DFT results

* monoclinic La24ScIn7O48 (space group Cm): r2SCANh formation energy -3.29 eV per atom
* filled skutterudite CeRu4P12: DFT-r2SCAN density 5.80 g/cm³, energy above competing phases -16 meV/atom, cohesive energy 4.88 eV/atom
* orthorhombic CaLaCu3 (space group Cmcm): DFT-r2SCAN net magnetic moment 0.00 μB per atom
* cubic LiPdBi (space group F-43m): DFT-r2SCAN shear modulus 15 GPa, Young's modulus 42 GPa
* hexagonal La12Ni23Rh36Pd (space group P-6m2): DFT-r2SCAN shear modulus 72 GPa, Young's modulus 191 GPa
* orthorhombic Ca4Zn3Si (space group Pmm2), (001)-oriented surface: DFT-r2SCAN adsorption energy of whole N2 in r2SCAN -0.67 eV
* hexagonal Mg2HfTa3N6 (space group P63/mcm), (10-10)-oriented surface: DFT-r2SCAN work function 3.45 eV
* Lu4GeSe3 (space group I4/mmm), face: (0 0 1): DFT-r2SCAN surface energy of the lowest termination of (001) 0.48 J/m², work function of the lowest termination of (001) 3.05 eV
* tetragonal Cu2MoSe4 (space group I-42m): r2SCAN+D4 density 5.46 g/cm³, energy above competing phases 31 meV/atom
* orthorhombic Sc3HfN4 (space group Cmmm), neon in an interstitial position: DFT-r2SCAN binding energy of one added Ne atom -6.43 eV, volume that one added Ne atom takes up 13.3 Å³, change of the cell's net moment with one Ne atom added 0.00 μB
* Ti3Zn3O (space group Fd-3m): DFT-r2SCAN shear modulus 96 GPa, Young's modulus 236 GPa
* orthorhombic ordered Sn0.5Ge0.5Se (space group Pmc21): r2SCAN+rVV10 bulk modulus 30 GPa
* PdBi (space group P63/mmc): DFT-r2SCAN shear modulus 26 GPa, Young's modulus 72 GPa
* TbFe6Ga6 (space group Immm), (010) surface: RPBE adsorption energy of H by RPBE -0.68 eV, adsorption energy of OH by RPBE -0.97 eV, adsorption energy of H less that of OH by RPBE 0.29 eV
* triclinic Y4Cu4W7TeO32 (space group P1): DFT-HSE06 net magnetic moment 0.00 μB per atom
* monoclinic Zr3Se3S (space group Cm): r2SCAN+rVV10 formation energy -1.59 eV per atom
* chalcopyrite copper aluminium disulphide: an optimally tuned hybrid (PBE-based) tuned share of exact exchange at short range 26.0 %, spread of the Wannier function that it's tuned on 3.09 Å²
* tetragonal CaPd5Te (space group P4/mmm): DFT-r2SCAN formation energy -0.48 eV per atom
* monoclinic TlHg3Se2 (space group C2/m): DFT-HSE06 calculated least direct gap 0.89 eV, calculated band gap with spin-orbit coupling 0.16 eV
* Ca2GeO4 (space group Pnma), interstitial Cu: r2SCAN, against HSE06's band edges defect's donor level, below the conduction-band bottom 1.31 eV, defect's deepest level, from the nearer band edge 1.57 eV, defect's acceptor level, above the valence-band top 4.15 eV
* monoclinic Ga2Se3 (gallium sesquiselenide) (space group P21/m): r2SCAN+D4 formation energy -0.66 eV per atom [measured: Ga2Se3 (phase not stated): formation enthalpy -406 kJ/mol]
* rhombohedral SrBiFeTiO6 (space group R3): DFT-r2SCAN largest atomic moment 3.86 μB, magnetisation 0.00 T, lead of parallel spins over the best other order -21 meV per magnetic atom
* α-Zr (space group P63/mmc): DFT-r2SCAN net magnetic moment 0.00 μB per atom
* rhombohedral TmOCl (space group R-3m): vdW-DF3-opt2 volume 18.3 Å³ per atom